Computed values

At the r2SCAN on HSE06 geometries level, interstitial Fe in β-Si3N4 (space group P63/m) (charge +2, spin 2, about Ci symmetry, nucleus: Si with 4 N at 1.70 to 1.77 Å, 2.84 Å from the atom with the most spin, mean of 2 alike) (remark: the isotropic part lacks core polarization) shows an isotropic ²⁹Si hyperfine coupling a of 0.01 MHz and an axial ²⁹Si hyperfine coupling b (A∥ = a + 2b) of -0.63 MHz.
According to r2SCAN on HSE06 geometries, Tl on Si's site in diamond cubic Si (space group Fd-3m) (charge 0, spin 1/2, about C3v symmetry, nucleus: Si with 4 Si at 2.35 to 2.36 Å, 3.71 Å from the atom with the most spin, mean of 3 alike) (remark: probably depends on the cell's size; the isotropic part lacks core polarization) has an isotropic ²⁹Si hyperfine coupling a of -11.4 MHz and an axial ²⁹Si hyperfine coupling b (A∥ = a + 2b) of -4.18 MHz.